Calculated properties

With r²SCAN+rVV10, we obtain for interstitial As in α-SnO in P4/nmm a Bader charge of the As atom in charge state 0 of -0.77 e and a Bader charge of the As atom in charge state -1 of -0.95 e.
With r²SCAN+rVV10, we obtain for an As-for-Te substitution in rhombohedral bismuth telluride (site 6c, coordination 3 Bi + 2 Te, d_mean = 3.36 Å) a Bader charge of the As atom in charge state -1 of -0.49 e.
With r²SCAN, we obtain for As on Zn's site in wurtzite ZnO in P63mc a Bader charge of the As atom in charge state +3 of 2.77 e and a Bader charge of the As atom in charge state +1 of 1.76 e.
Calculations on an As-for-Mo substitution in 2H-molybdenum ditelluride with r²SCAN+rVV10 yield a Bader charge of the As atom in charge state +1 of -0.09 e, a Bader charge of the As atom in charge state 0 of -0.08 e, a Bader charge of the As atom in charge state -1 of -0.07 e and a Bader charge of the As atom in charge state -2 of -0.03 e.
With r²SCAN, we obtain for interstitial As in zinc-blende BP in F-43m a Bader charge of the As atom in charge state +1 of -0.07 e, a Bader charge of the As atom in charge state 0 of -0.31 e and a Bader charge of the As atom in charge state -1 of -0.25 e.
With r²SCAN, we obtain for an As-for-Si substitution in 3C-silicon carbide in F4̄3m a Bader charge of the As atom in charge state +1 of 1.38 e.
Calculations on As in an interstitial position in indium gallium zinc oxide in R3m with r²SCAN yield a Bader charge of the As atom in charge state +3 of 1.72 e and a Bader charge of the As atom in charge state +1 of 0.76 e.
Calculations on an As-for-N substitution in hexagonal gallium nitride with r²SCAN yield a Bader charge of the As atom in charge state +2 of -0.68 e, a Bader charge of the As atom in charge state +1 of -0.80 e and a Bader charge of the As atom in charge state 0 of -1.02 e.
With r²SCAN, we obtain for an As-for-Al substitution in zinc-blende aluminum phosphide in F4̄3m a Bader charge of the As atom in charge state +2 of 0.28 e, a Bader charge of the As atom in charge state +1 of 0.33 e and a Bader charge of the As atom in charge state 0 of 0.37 e.
Calculations on As on Si's site in alpha-Si3N4 in P31c (on the 6c site with 4 N neighbours at a mean 1.74 Å) with r²SCAN yield a Bader charge of the As atom in charge state +1 of 2.43 e, a Bader charge of the As atom in charge state -1 of 1.49 e and a Bader charge of the As atom in charge state -3 of 0.42 e.
Calculations on As on S's site in wurtzite CdS in P63mc with r²SCAN+rVV10 (remark: this charge state isn't settled) yield a Bader charge of the As atom in charge state +1 of -0.42 e.
Calculations on an As-for-F substitution in alpha-aluminum fluoride in R3̄c with r²SCAN yield a Bader charge of the As atom in charge state +4 of 2.14 e, a Bader charge of the As atom in charge state +3 of 1.51 e, a Bader charge of the As atom in charge state +2 of 0.73 e, a Bader charge of the As atom in charge state +1 of 0.05 e, a Bader charge of the As atom in charge state 0 of -0.65 e and a Bader charge of the As atom in charge state -1 of -1.32 e.
Calculations on interstitial As in zinc-blende InP in F-43m with r²SCAN+rVV10 (remark: the guest may have taken a host atom's site) yield a Bader charge of the As atom in charge state +2 of -0.63 e, a Bader charge of the As atom in charge state +1 of -0.69 e and a Bader charge of the As atom in charge state 0 of -0.82 e.
Calculations on an As-for-Ce substitution in ceria (CeO₂) with r²SCAN yield a Bader charge of the As atom in charge state +1 of 2.79 e.
Calculations on As on Zr's site in HfZrO4 in P-1 (an ordered alloy) with r²SCAN yield a Bader charge of the As atom in charge state +1 of 2.77 e and a Bader charge of the As atom in charge state -1 of 1.86 e.
With r²SCAN, we obtain for an As-for-Ta substitution in ferroelectric lithium tantalate in R3c (remark: this charge state isn't settled) a Bader charge of the As atom in charge state +2 of 2.96 e.